Ca2RhPt3 [R-3m] by SOGGA -> density of states within about 0.4 eV of the Fermi level 0.527 states/eV per atom
YNiB4 [I4/mmm], neutral Ni vacancy, 24-atom cell by DFT-PBEsol -> density of states within about 0.4 eV of the Fermi level 0.278 states/eV per atom
copper germanium sulphide [Cm] by DFT-PBEsol -> density of states within about 0.4 eV of the Fermi level 0.137 states/eV per atom
Y3GaO [Pm-3m], neutral Ga-on-Y antisite, 40-atom cell by optB88-vdW -> density of states within about 0.4 eV of the Fermi level 0.586 states/eV per atom